HSE06 run on InSbF6 (C2/m) finished: computed band gap = 4.3 eV
HSE06 run on KBeCrS3 (Cmcm) finished: computed band gap = 2.4 eV